monoclinic Lu₆TeSSe (Cm, No. 8); DFT (PBEsol); N(E) within ~0.2 eV of E_F: 0.735 states/eV per atom
tetragonal Ti₄CoHg (P4/mmm, No. 123); mBEEF; N(E) within ~0.2 eV of E_F: 0.620 states/eV per atom; spin polarization around the Fermi energy: 2.74 %; largest local magnetic moment (spin contribution): 1.235 μ_B
Mn5CoNi (R3m), +2% biaxial strain in the (0001) plane, other dimensions held; DFT (LDA); N(E) within ~0.2 eV of E_F: 1.514 states/eV per atom
orthorhombic Rh₅Al₃ (Cmmm, No. 65), -1% (010) biaxial strain; hybrid DFT (HSE06); N(E) within ~0.2 eV of E_F: 0.326 states/eV per atom; energy difference ΔE with respect to the unstrained lattice: 3.514 meV per atom; average in-plane stress (σ_xx + σ_yy)/2 (tensile > 0): -4.368 GPa
cubic Sc₆In₂N (Fm-3m, No. 225), -1.5% (111) biaxial strain; DFT (LDA); N(E) within ~0.2 eV of E_F: 0.909 states/eV per atom
AlGaB4 (Immm); DFT (r2SCAN); N(E) within ~0.2 eV of E_F: 0.125 states/eV per atom
tetragonal NiIrCu₆ (P4/mmm, No. 123), +2% (001) biaxial strain; LAK; N(E) within ~0.2 eV of E_F: 0.607 states/eV per atom
orthorhombic LaPd₃Ge (Imma, No. 74); vdW-DF-cx; N(E) within ~0.2 eV of E_F: 0.546 states/eV per atom